| Formula | Case | Theory | Interatomic distance between Cr and the closest of the carbon atoms neighboring it or its unrelaxed position [angstrom] | d(Cr–C) for the 2nd–3rd closest C neighboring Cr or its starting site [angstrom] | Chromium–silicon separation (3 closest Si atoms neighbouring Cr or its initial position) [angstrom] | Cr–Si distance (4th nearest Si among the neighbors of Cr and of its original site) [angstrom] |
|---|---|---|---|---|---|---|
| beta-carborundum | chromium incorporated on the carbon sublattice (Cr_C), q = +2, 2 unpaired spins, Cr relaxed into an interstitial-vacancy-like geometry | r²SCAN | 2.03 | 2.07 | 2.23 | 3.39 |